Simulation summary

Pb4MgS3Se2 [I4mm] was studied in DFT-PBEsol, where its lowest Γ-point phonon frequency excluding acoustic modes (imaginary reported as negative) equals 23.14 cm-1.
Within EAM (force field), γ-TiCu [P4/nmm] (+1.2% biaxial strain in the (100) plane) is found to have a lowest Γ-point phonon frequency excluding acoustic modes (imaginary reported as negative) of 161.7 cm-1.
NiPt2Cu [Pmmm] was studied in SevenNet-0 (machine-learned potential), where its lowest Γ-point phonon frequency excluding acoustic modes (imaginary reported as negative) equals 62.43 cm-1.
Ga5N4As [R3m] was studied in DFT-r2SCAN, where its lowest Γ-point phonon frequency excluding acoustic modes (imaginary reported as negative) equals 54.20 cm-1.
ZrO (zirconium(II) oxide) [P4/nmm] was studied in DFT-PBEsol, where its lowest Γ-point phonon frequency excluding acoustic modes (imaginary reported as negative) equals 163.6 cm-1.
ordered In0.25Ga0.75P0.25As0.75 [Amm2] was studied in SevenNet-0 (machine-learned potential), where its lowest Γ-point phonon frequency excluding acoustic modes (imaginary reported as negative) equals 53.43 cm-1.
Within rVV10, HfWS2Se2 [C2/m] is found to have a lowest Γ-point phonon frequency excluding acoustic modes (imaginary reported as negative) of 57.35 cm-1.
Within DFT-PBEsol, Ag3CuCl4 [I-42m] (+3.6% biaxial strain in the (100) plane, other dimensions held) is found to have a lowest Γ-point phonon frequency excluding acoustic modes (imaginary reported as negative) of 27.47 cm-1.
Within EAM (force field), TiAg [Pmma] is found to have a lowest Γ-point phonon frequency excluding acoustic modes (imaginary reported as negative) of 65.45 cm-1.
SnGe4O9 [C2] was studied in MACE-MPA-0 (machine-learned potential), where its lowest Γ-point phonon frequency excluding acoustic modes (imaginary reported as negative) equals 31.68 cm-1.
Within DFT-PBEsol, 2H-carborundum is found to have a lowest Γ-point phonon frequency excluding acoustic modes (imaginary reported as negative) of 252.1 cm-1, a lattice thermal conductivity at 300 K, averaged over x, y and z of 492.7 W/mK, an in-plane (⊥ c) lattice thermal conductivity at 300 K of 514.5 W/mK, a κ_L,c(300 K) of 449.2 W/mK and an average κ_L at 300 K (isotopically pure) of 558.2 W/mK. In the lab, SiC (4H, P63mc) shows a thermal conductivity of 4.9 W/(cm K) (very high purity, lightly n-type). In the lab, SiC (6H, P63mc) shows a thermal conductivity of 273 W/(m K) (single crystal, along c, 300 K, semi-insulating). In the lab, SiC (hexagonal α, P63mc) shows a thermal conductivity of 490 W/(m K) (single crystal, in the basal plane, 298 K).
Mg2Pb2SnS5 [R3m] (at 1 GPa) was studied in DFT-PBEsol, where its lowest Γ-point phonon frequency excluding acoustic modes (imaginary reported as negative) equals 39.19 cm-1.
Within PET-OMAD-S (machine-learned potential), ScGaN2 [P2/m] (+2.4% biaxial strain in the (100) plane) is found to have a lowest Γ-point phonon frequency excluding acoustic modes (imaginary reported as negative) of -34.75 cm-1.
SrVF6 [R-3m] (on the lattice of BaVF6) was studied in DFT-r2SCAN, where its lowest Γ-point phonon frequency excluding acoustic modes (imaginary reported as negative) equals -725.3 cm-1.
Within DFT-PBEsol, SrSc2O4 (strontium scandate) [P21/m] is found to have a lowest Γ-point phonon frequency excluding acoustic modes (imaginary reported as negative) of 82.40 cm-1, an average high-frequency dielectric constant of 4.167 and a n_∞ (orientational average) of 2.041.
Within DFT-r2SCAN, BaB2GeO6 [R-3] (+1.5% uniaxial strain along [0001], other dimensions held) is found to have a lowest Γ-point phonon frequency excluding acoustic modes (imaginary reported as negative) of 100.5 cm-1, an average high-frequency dielectric constant of 3.086, a n_∞ (orientational average) of 1.757 and a signed birefringence (n_ε − n_ω) of -0.088.